According to rev-vdW-DF2, hexagonal AsTeCl in P6_3mc, No. 186 (remark: without LO-TO splitting) has a highest Γ-point phonon frequency of 254 1/cm.
At the SCAN level, RbMgBi in P4/nmm shows a calculated bandgap of 0.51 eV.
According to PBEsol, HgF2 in Pnma (remark: without LO-TO splitting) has a highest Γ-point phonon frequency of 367 1/cm.
According to r²SCAN, hexagonal FrLuTe2 in P6_3/mmc, No. 194 has an average volume per atom of 39.2 Å^3/atom.
According to r²SCAN, CsBaGaCl6 in P312 has a lowest optical phonon frequency at Γ (imaginary shown as negative) of -30.25 1/cm, an orientationally averaged electronic relative permittivity εr,∞ of 2.423, a n_avg (long-wavelength limit, mean over directions) of 1.557 and an optical birefringence (extraordinary minus ordinary) of -0.070.
At the PET-OMAD-S (machine-learned potential) level, trigonal Ti3Mo2Si3C8 in P3m1, No. 156 shows a G_VRH of 65.65 GPa, a Young's modulus E in the Hill approximation of 176.5 GPa, a C11 of 300.1 GPa, a C12 of 124.2 GPa, a C13 of 122.8 GPa and a C33 of 366.9 GPa.
According to PBEsol, tetragonal Ba2OPo in P4/nmm, No. 129 has an electron effective mass m* of 0.33 m_e.
According to HSE06, B3 beryllium selenide (+1% biaxial strain in the (001) plane, other dimensions held) has a calculated bandgap of 3.48 eV. In the lab, unstrained BeSe (F-43m) shows a band gap of 4.2 eV.
At the HSE06 level, orthorhombic stannous oxide in Pmn2_1, No. 31 (+3.6% shear strain between [100] and [001]) shows a calculated smallest direct gap of 2.773 eV. When unstrained SnO (P4/nmm) is measured, the smallest direct gap is 2.27 eV.
At the HSE06 level, Hg2SeS in Cmmm shows an average volume per atom of 29.1 Å^3/atom.
At the r²SCAN level, Si3O4 in Pbam shows a ρ of 3.522 g cm⁻³, an avg. NN distance rNN of 1.765 Å, a unit-cell edge length a of 6.837 Å, a lattice constant b of 7.869 Å, a unit cell dimension c of 2.599 Å and a mean bond length between the Si site and its 6 nearest neighbours of 2.041 Å.
At the r²SCAN+D3(BJ)-ATM level, monoclinic ZnC4H4S4 in C2, No. 5 (remark: doubtful: it includes the strain energy of another functional's geometry) shows an E_f of -0.12 eV/atom.